Computed values

- the gas-phase reaction Y(NMe2)3 → YH(NMe2)2 + MeN=CH2: r2SCAN-D4//PBE0-D3(BJ) (remark: not checked against measurements) heat of reaction at 298 K (ΔH, negative if exothermic) 191.9 kJ mol⁻¹
- bare W(110) slab, reaction C5H13O2Si* + H2O → C5H14O3Si + H* at a full inhibitor layer of trimethoxy(propyl)silane (bound by Si(nPr)(OMe)3 → SiC5H13O2* + CH2O* + ½ H2; 2.0 per nm²), 1.48 nm² surface unit cell: RPBE//r2SCAN+rVV10 (remark: r2SCAN+rVV10 missed its lab check on layers' densities and losses; other bonds change too; the reference surface relaxed to a lower form) reaction energy from the separated reactants to the adsorbed products 0.12 eV, overall energy change of reaction from isolated reactants to isolated products -1.91 eV, desorption energy of the gaseous by-product -2.03 eV
- wurtzite GaN (P6_3mc), Ir in an interstitial position, overall spin moment 1 μB when the defect charge is +2, 0 μB when it is +1: HSE06 (remark: one charge is never the lowest (negative U)) ΔQ (+2/+1) 1.57 amu^½ Å, maximum atomic displacement between charge states +2 and +1 0.12 Å
- dissociation of SiCl3OC(CH3)(CHC(CH3)(O))* into acac* and SiCl3* on Si-terminated NiSi2(111), acac: acetylacetonate: harmonic transition-state theory on r2SCAN+rVV10//rev-vdW-DF2 (remark: the same calculation in rev-vdW-DF2 missed its lab check on barriers; a lower, chelated state may have been missed; only an estimate, as no saddle converged) 200 °C forward rate constant, log10(k/s⁻¹) -1.4, 300 °C forward rate constant, log10(k/s⁻¹) 1.1, 400 °C forward rate constant, log10(k/s⁻¹) 2.9
- sapphire (Al2O3), Si in an interstitial position, +4 charge state, 1 × 10²⁰ defects per cm³, excluding scattering by free carriers, isotropic average: PBEsol (partly with r2SCAN force constants) + T-matrix and Boltzmann transport (remark: the same calculation in r2SCAN missed its lab check on dopants that give free carriers; the defect's scattering is probably a little low) phonon thermal conductivity kph at room temperature for a Casimir length of 20 nm 9.36 W/mK, phonon thermal conductivity kph at room temperature for a Casimir length of 100 nm 14.5 W/mK, phonon thermal conductivity kph at room temperature for a Casimir length of 1000 nm 21.6 W/mK
- amorphous In-Ga-Zn-O (In:Ga:Zn = 3:1:2), O atom (bonded to 3 In and 1 Zn; 3.11 Å from the defect) at an O vacancy holding one H (charge +1; as H on metal; the missing O was bonded to 2 In and 1 Ga; nearest metals In at 2.0 Å, In at 2.4 Å, Ga at 2.4 Å, Ga at 3.2 Å and Zn at 3.5 Å): HSE06 on r2SCAN geometries (remark: such values missed their lab check; a learned potential made the glass) ¹⁷O quadrupolar coupling constant C_Q 4.39 MHz
- monoclinic HfO2(001) between Ti3AlC(001) electrodes, O atom (bonded to 3 Hf at 2.04 to 2.21 Å; 3.1 Å from the defect's centre; 4.3 Å into the monoclinic HfO2(001) from the electrode's outer plane) at Al on Hf's site (2.8 Å into the monoclinic HfO2(001) from the electrode's outer plane) in a stack: r2SCAN ΔSCF (remark: atoms' shifts narrowly missed their lab check; one small model of the interface; the stack's own moments are left out) ΔBE (O 1s, same atom, with defect minus without) -0.33 eV
- anatase cell of 16 TiO2 units in which aluminum replaces 2 of the titanium atoms and 1 oxygen atom is missing, most stable configuration found, cell and ions fully relaxed, P2/m symmetry, ideal anatase axes (a ≤ b), single-domain response at fixed strain, T = 0 K: PBEsol (remark: the same calculation in r2SCAN+rVV10 missed its lab check) average total (electronic + ionic) dielectric constant 39.4, static dielectric constant along a 38.0, zero-frequency dielectric constant for E ∥ b 56.8, static dielectric constant along c 23.4
- aqueous-phase scission of the Si-O linkage by HF2⁻ in the Si(CH3)(OH)2-OSi(OH)3 cluster representing an organosilicate low-κ dielectric, associative attack at 1 molar etchant, with 3 more water molecules included explicitly: r2SCAN-D4/SMD//B3LYP-D4 (remark: this method missed its lab check; the change with temperature is unreliable) log10 k (Eyring, per bond, k in s⁻¹, 80 °C, 1 M etchant) 5.0
- an extra Cu atom in amorphous Ru50Ta50, relaxed from the largest voids, mean over sites: RPBE on r2SCAN geometries (remark: not checked against measurements; a learned potential made the glass) dissolution energy relative to bulk Cu 0.41 eV, E_sol at the TS of the minimum-barrier hop (vs. bulk Cu) 1.44 eV
- 3-hexyne adsorbed on amorphous SiO2 with 4.1 Si-CH3 per nm², coverage 0.69 per nm², intact: RPBE-D3//r2SCAN+rVV10 (remark: not checked against measurements; one small patch, and a learned potential made the glass; at best metastable, as a reacted form is lower in r2SCAN+rVV10) adsorbate binding energy Eb (more negative = stronger binding) -0.69 eV
- diamond cubic Si (Fd-3m), C–S complex (C_i–S_Si), charge +1, spin 1/2, about Cs symmetry, nucleus: Si with 4 Si at 2.34 to 2.36 Å, 3.37 Å from the atom with the most spin, mean of 2 alike: r2SCAN on HSE06 geometries (remark: the isotropic part lacks core polarization) A_iso(²⁹Si) -19.4 MHz, A_dip(²⁹Si) (A∥ = A_iso + 2A_dip) -5.06 MHz
- gaseous IrCp(PF3), name: (cyclopentadienyl)(trifluorophosphine)iridium: PBE0-D3(BJ)//ωB97X-D3(BJ) (remark: not checked against measurements) vertical detachment energy of the anion 2.09 eV
- Al-doped 3C-SiC (F-43m, 4.5×10²⁰ cm⁻³, 0.926% of C sites substituted), non-SOC calculation, ordered array of neutral impurities, host at its undoped r2SCAN lattice constants: TASK on r2SCAN geometries (remark: not checked against measurements) Ω_cell × rms hole–dopant matrix element Mkk′ for k and k′ 0.48 Å⁻¹ apart at 0.05 eV from the band edge 86 eV Å³
- Ca5Pd6Ge6 (Im-3m), geometry optimized at the r²SCAN level: LAK average carrier speed at the Fermi level 6.75 ×10⁵ m/s
- interstitial Ba in amorphous SiO2, charge state 0, averaged over the lowest-energy site in each cell: PBEsol on r2SCAN geometries (remark: not checked against measurements; a learned potential made the glass) dissolution energy relative to bulk Ba -0.80 eV, E_sol (ref. free Ba atom) -2.92 eV
- β-ZrF4 (-111) surface, reaction Zr* + 4 F* + 3 HCl(g) → Zr vacancy + ZrFCl3(g) + 3 HF(g) at a top Zr atom (originally bonded to 6 F), surface unit cell of 1.80 nm²: r2SCAN+rVV10 (remark: this method missed its lab check on which materials etch) overall reaction energy, normalised to the number of atoms removed 3.34 eV
- Ni/Si-terminated NiSi(010) surface with an adsorbed CH layer (lattice constants b < a < c), 1.16 nm² surface supercell: r2SCAN+rVV10//rev-vdW-DF2 (remark: not checked against measurements; the surface itself rearranges; lies above a mixture of thinner and denser layers in rev-vdW-DF2) average formation energy per adsorbed species at 11.3 per square nanometre, relative to CH4 and H2 in the gas phase 1.69 eV
- bare AlN (10-10) substrate, surface N atom (bonded to H and 3 Al; level with the adsorbate-free surface's top heavy atom) beside reacted H2S (split into SH (on Al) and H (on N)), surface coverage 1.08 nm⁻²: PBEsol ΔSCF on r2SCAN+rVV10 geometries (remark: its lab check passed, but had no case like this; other products may be lower) nitrogen 1s ionisation energy referred to the adsorbate-free surface's vacuum level after calibration against a single measured line 402.45 eV, N 1s relative binding energy (substrate line set to zero) 1.10 eV
- *CH2CHC(O)CHCC → *CHCHC(O)CHCC + *H over Rh(211): rev-vdW-DF2 (remark: this method missed its lab check) energy barrier for the surface reaction from the adsorbed initial state 0.49 eV
- antiparallel bilayer of WSi2N4 on MoSi2N4 in AbBcBbA CbBaBbC stacking, atomic planes listed from the bottom, A/B/C for anions, layers strained to share one in-plane unit cell: HSE06 on r2SCAN+rVV10 geometries (remark: not checked against measurements) calculated Eg 2.07 eV
- gaseous In(nPr)Cl2: PBE0-D3(BJ) R(In-C), central atom-ligand 2.147 Å, R(In-Cl), central atom-ligand 2.327 Å, IAO atomic charge at the In center 0.96 e, central-atom In charge from Bader charge analysis 1.43 e
- Al adatom on Al/Ni-terminated D513 Ni2Al3(11-20), without surface reconstruction: r2SCAN + transition-state theory with r2SCAN vibrations (remark: this method missed its lab check on pure metals' adatoms; its lowest form is Al on Ni's site plus Ni adatom; this ideal face wouldn't be stable in equilibrium) log₁₀(D⊥ / cm² s⁻¹) of the defect at 300 °C, perpendicular to [001] -11.9
- the reaction 31 Ni(Me-amd)2(g) + 12 SiH4(g) → Ni31Si12(s) + 62 CH3NC(CH3)NCH2(g) + 55 H2(g), Me-amd: N,N'-dimethylacetamidinate: r2SCAN+rVV10//rev-vdW-DF2 (remark: this method missed its lab check, putting depositions too far uphill) electronic energy change of the reaction, ΔE 44.00 eV, reaction free energy ΔG(T = 200 °C, pi = 1 bar for each gas) -15.79 eV, reaction free energy ΔG(T = 300 °C, pi = 1 bar for each gas) -26.06 eV, reaction free energy ΔG(T = 400 °C, pi = 1 bar for each gas) -36.44 eV